Computed values

FeWB2 in Pnma, +1% uniaxial strain along [001] / PBEsol / density of states N(E) averaged over approximately E_F ± 0.4 eV: 0.479 states/eV per atom / E_strain: 0.884 meV atom⁻¹ / uniaxial stress (tension positive): 3.049 GPa
TiP4 in Cmmm / r²SCAN / density of states N(E) averaged over approximately E_F ± 0.4 eV: 0.410 states/eV per atom